| Formula | Symmetry | Method | Volume [Å³/atom] |
|---|---|---|---|
| HfPtNiGa | P$\bar{6}$m2, No. 187 | PET-OMat-S (machine-learned potential) | 16.0 |
| half-Heusler lithium zinc arsenide | - | PET-OMAD-S (machine-learned potential) | 16.9 |